DFT results

Calculations on Sn(iPr)(NMe2)3 adsorbed on bare Cu(111) (non-dissociative adsorption, θ = 0.67 nm⁻²) with rev-vdW-DF2 (remark: partly dissociated, with a bond stretched by over 18%; at best metastable, as a reacted form is lower in r2SCAN+rVV10) yield a shortest bond from adsorbate N to surface Cu of 2.01 Å.